Calculated properties

ordered InP<sub>0.2</sub>As<sub>0.4</sub>Sb<sub>0.4</sub> [I-4m2, #119], (100) surface, thickness t = 6.6 Å
functional: DFT (LDA)
electron affinity χ: 4.58 eV

rubidium lanthanum selenide (RbLaSe<sub>2</sub>) [R-3m, #166], (11-20) surface, thickness t = 4.4 Å
functional: DFT-PBEsol
electron affinity χ: 2.09 eV

rubidium potassium technetium oxide (Rb<sub>2</sub>KTcO<sub>4</sub>) [I-4, #82], (100) surface, thickness t = 15.8 Å
functional: WC
electron affinity χ: 2.31 eV

CaPSe<sub>3</sub> [P2<sub>1</sub>/c, #14], (100) surface, thickness t = 11.3 Å
functional: vdW-DF2
electron affinity χ: 3.78 eV

Lu2Zr2O7 [C2/m], (110) surface, 5.4 Å film
functional: DFT-PBEsol
electron affinity χ: 3.21 eV

ordered Ba<sub>0.2</sub>Sr<sub>0.8</sub>O [C2/m, #12], (010) surface, thickness t = 5.5 Å
functional: r2SCAN+D4
electron affinity χ: 1.33 eV

Sn<sub>2</sub>TeSe<sub>6</sub> [C2/m, #12], freestanding sheet, 2L
functional: vdW-DF-C09
electron affinity χ: 5.31 eV

CuScSSe [C2/m, #12], (100) surface, thickness t = 12.4 Å
functional: DFT-HSE06
electron affinity χ: 3.50 eV

Hf2PtS3Se3, neutral S vacancy (site 1 of 3) in a sheet, 27-atom cell
functional: DFT-r2SCAN
electron affinity χ: 5.53 eV

ordered Cd<sub>0.25</sub>Zn<sub>0.75</sub>Se<sub>0.5</sub>Te<sub>0.5</sub> [P3m1, #156], (11-20) surface, thickness t = 10.5 Å
functional: DFT-r2SCAN
electron affinity χ: 3.69 eV

barium palladium oxide (BaPdO<sub>3</sub>) [C2/m, #12], (110) surface, thickness t = 9.7 Å
functional: DFT-HSE06
electron affinity χ: 1.68 eV

yttrium orthoniobate (YNbO<sub>4</sub>) [P2/c, #13], (010) surface, thickness t = 10.8 Å
functional: r2SCAN+D3(BJ)
electron affinity χ: 3.64 eV

RbScGeCl6 [P312], (11-20) face, 13.3 Å slab
functional: DFT-HSE06
electron affinity χ: 2.68 eV

mercury tin sulfide (HgSnS) [P2<sub>1</sub>/m, #11], (010) surface, thickness t = 9.9 Å
functional: rMS-RPBEl
electron affinity χ: 3.86 eV

silver(I) sulfite (Ag<sub>2</sub>SO<sub>3</sub>) [P2<sub>1</sub>/c, #14], (001) surface, thickness t = 14.1 Å
functional: mTASK
electron affinity χ: 2.13 eV

KNa2P [Pmmn], (100) surface, 14.7 Å film
functional: DFT-PBEsol
electron affinity χ: 3.01 eV

YScO3 [Pnma], (001) surface, 5.4 Å film
functional: TM
electron affinity χ: 2.69 eV

rutile tin(IV) oxide [P4<sub>2</sub>/mnm, #136], (101) surface, thickness t = 10.7 Å
functional: DFT-HSE06
electron affinity χ: 6.04 eV
observed: SnO2 (P42/mnm): electron affinity = 4.8 eV

uranium(IV) oxysulfide (UOS) [P4/nmm, #129], (100) surface, thickness t = 5.6 Å
functional: DFT-r2SCAN
electron affinity χ: 4.27 eV

Ba<sub>3</sub>In<sub>2</sub>Bi<sub>4</sub> intermetallic [C2/m, #12], (010) surface, thickness t = 7.4 Å
functional: DFT-PBEsol
electron affinity χ: 3.18 eV

lead titanium oxide (Pb<sub>2</sub>Ti<sub>3</sub>O<sub>8</sub>) [C2/m, #12], (110) surface, thickness t = 10.6 Å
functional: LDA+U
electron affinity χ: 2.96 eV

Mg8SiSn3, (111) film, about 12 Å thick
functional: HLE16
electron affinity χ: 3.46 eV

lead tin sulfide (Pb<sub>2</sub>SnS<sub>3</sub>) [Pmmn, #59], (100) surface, thickness t = 12.4 Å
functional: DFT-r2SCAN
electron affinity χ: 3.36 eV

Mg2GeO4 [Pbam], (010) surface, 18.0 Å film
functional: DFT-PBEsol
electron affinity χ: 3.23 eV